DFT results

M08-SO gives Cu2CdSiS2Te2 (space group #42) a calculated bandgap energy of 3.1 eV.